Calculated properties

crystal; symmetry; theory; ωTO(Γ) [1/cm]; lab value
LiI; Fm-3m; optB86b-vdW; 151; zone-centre TO phonon 144 cm⁻¹ (NaCl structure)